First-principles data

| Formula | Symmetry | Case | Theory | D(E) averaged from about 0.4 eV below to about 0.4 eV above EF [states/eV per atom] |
|---|---|---|---|---|
| NiAs-type titanium monoselenide | P6_3/mmc, #194 | W-for-Ti substitution, 1 of 18 replaced | DFT (r2SCAN) | 0.677 |